formula & symmetry & case & functional & result & experimental value \\
\hline
alpha-quartz SiO$_2$(0001) & P3$_2$21 & 9.1 Å thin film & GGA-PBEsol & surface formation energy 2.4 J m⁻² & SiO2 (quartz, P3121): mean surface energy = 0.78 J/m² (powder) \\
MoSiC$_2$ & P-4m2 & substitutional boron impurity at the carbon site, B doping level: 6.25% & r2SCAN meta-GGA & cell parameter a 3.143 Å; c-axis length 4.796 Å; average of the 4 shortest interatomic distances from the doping site 2.070 Å; per-atom volume change ΔV/V$_0$ 0.804 % & - \\
zinc-blende AlP & - & - & PW91 & calculated maximum bandgap in the neighbourhood of the Fermi energy 1.641 eV; calculated gap between the highest occupied and lowest unoccupied levels 1.641 eV & band gap = 2.42 eV (298 K) \\
WMoB4 & R3m & neutral Mo vacancy, 24-atom cell & PW91 & DOS near E$_F$ (about ±0.4 eV) 0.270 states/eV per atom & - \\